Computed values

When the Ti_Zr–Hf_Zr pair in monoclinic ZrO₂ (charge -1, spin 1/2, about C1 symmetry, nucleus: Ti with 7 O at 2.03 to 2.34 Å, part of the defect and with the most spin) is calculated with HSE06 (remark: not checked against measurements), the ⁴⁷Ti quadrupolar coupling constant is 63.1 MHz and the asymmetry of the EFG tensor is 0.75.

We ran r²SCAN on HSE06 geometries on the Liᵢ–Ti_Hf pair in baddeleyite-type HfO₂ (charge -1, spin 1, about C1 symmetry, nucleus: Ti with 7 O at 2.09 to 2.38 Å and 1 Li at 2.31 Å, part of the defect and with the most spin) (remark: not checked against measurements; the sign means little, as η is near 1) and found that its ⁴⁷Ti quadrupolar coupling constant is 21.5 MHz.

We ran PBEsol on HSE06 geometries on Ni on Ti's site in rutile TiO2 (P42/mnm) (charge +1, spin 1/2, about C1 symmetry, nucleus: Ti with 6 O at 1.80 to 2.19 Å, 2.19 Å from the atom with the most spin) (remark: not checked against measurements; this charge is never the stable one; the ground state is unsure) and found that its ⁴⁷Ti quadrupolar coupling constant is 29.4 MHz.

We ran HSE06 on Sc on Si's site next to Ti on Si's site in 4H-SiC (P63mc) (4H polytype, charge 0, spin 1/2, on the quasi-cubic site of Si and the quasi-cubic site of Si, about C1 symmetry, nucleus: Ti with 4 C at 1.93 to 2.02 Å, part of the defect, 5.13 Å from the atom with the most spin) (remark: not checked against measurements) and found that its ⁴⁷Ti quadrupolar coupling constant is -17.5 MHz and its asymmetry of the EFG tensor is 0.67.

When Al on Si's site next to Ti on Si's site in beta-Si3N4 (P63/m) (charge 0, spin 1/2, about C1 symmetry, nucleus: Ti with 4 N at 1.83 to 1.89 Å, part of the defect, 4.48 Å from the atom with the most spin) is calculated with DD-PBE0 on HSE06 geometries (remark: not checked against measurements), the ⁴⁷Ti quadrupolar coupling constant is -22.4 MHz.

We ran DD-PBE0 on HSE06 geometries on W on Ti's site in tetragonal SrTiO3 (I4/mcm) (charge +1, spin 1/2, about C1 symmetry, nucleus: Ti with 6 O at 1.88 to 2.02 Å, 3.92 Å from the atom with the most spin) (remark: not checked against measurements; some of the distortion may be the host's own) and found that its ⁴⁷Ti quadrupolar coupling constant is -2.83 MHz.